DFT results

the reaction CH2NH2* → CH2NH* + H* on Al/Ru-terminated RuAl(110)
functional: optB88-vdW//rev-vdW-DF2
remark: the same calculation in rev-vdW-DF2 missed its lab check
activation barrier from the adsorbed reactant: 1.04 eV

decomposition of surface-bound NH₃ to surface-bound NH₂ and H on Ir(211) with 14.6 coadsorbed F atoms per nm², supercell area of 1.09 nm²
functional: optB88-vdW//rev-vdW-DF2
remark: the same calculation in rev-vdW-DF2 missed its lab check on clean surfaces' barriers; the layer has a lower arrangement that the search missed; the barrier may be too high, as the path starts above the reactants' lowest state; the surface itself rearranges; the layer rearranges into a higher form than its reference, and a lower one may exist
activation barrier from the adsorbed reactant: 3.13 eV
energy of the transition state relative to the gas-phase reactant: 0.35 eV
energy of the transition state less that on the clean surface, both relative to the gas: 0.82 eV

reaction Ru(C6H6)(tmm)* → Ru(cyclo[CCHCHCHCHCH])(tmm)* + H* on Ru(0001) precovered with 7.5 CO per nm², 1.59 nm² cell, tmm: trimethylenemethane
functional: r²SCAN+rVV10//rev-vdW-DF2
remark: the same calculation in rev-vdW-DF2 missed its lab check on clean surfaces' barriers
activation barrier from the adsorbed reactant: 0.89 eV
energy of the transition state less that on the clean surface, both relative to the gas: 0.12 eV

hydrogen loss from adsorbed cyclo[CH₂CH₂CH₂CH₂CH₂] forming cyclo[CH₂CH₂CH₂CH₂CH]* and H* on Al/Cu-terminated θ-CuAl₂(101)
functional: optB88-vdW//rev-vdW-DF2
remark: the same calculation in rev-vdW-DF2 missed its lab check
activation barrier from the adsorbed reactant: 1.56 eV
energy of the transition state relative to the gas-phase reactant: 1.09 eV

the reaction C2H2* → 2 CH* on Rh(100)
functional: optB88-vdW//rev-vdW-DF2
remark: the same calculation in rev-vdW-DF2 missed its lab check
activation barrier from the adsorbed reactant: 1.30 eV
energy of the transition state relative to the gas-phase reactant: -1.90 eV

reaction MoCp2Cl2* → Mo(cyclo[CCHCHCHCH])CpCl2* + H* on Mo(110) precovered with 14.3 Zn per nm², supercell area of 1.75 nm²
functional: r²SCAN+rVV10//rev-vdW-DF2
remark: the same calculation in rev-vdW-DF2 missed its lab check on clean surfaces' barriers; the barrier may be too high, as the path starts above the reactants' lowest state
activation barrier from the adsorbed reactant: 1.08 eV
energy of the transition state relative to the gas-phase reactant: -0.43 eV

reaction Zr(cyclo[CCHCHCHCH])(N(CH3)2)3* → Zr(N(CH3)2)3* + cyclo[CCHCHCHCH]* on Al-terminated D023-ZrAl3(110)
functional: rev-vdW-DF2
remark: this method missed its lab check
activation barrier from the adsorbed reactant: 0.70 eV

reaction Al(iPr-amd)* → Al* + iPr-amd* on Al-terminated NiAl(100), iPr-amd: N,N'-diisopropylacetamidinate
functional: r²SCAN+rVV10//rev-vdW-DF2
remark: the same calculation in rev-vdW-DF2 missed its lab check
activation barrier from the adsorbed reactant: 0.72 eV